First-principles data

Crystal; Space group; Method; Wavenumber of the highest-lying longitudinal polar phonon [1/cm]
monoclinic InLaGeS4; P21; r2SCAN and r2SCAN+rVV10; 417